Calculated properties

crystal	space group	theory	mean distance from the Te site to its 3 nearest neighbours [Å]
HfPtTe4	P2/m, no. 10	rev-vdW-DF2	2.816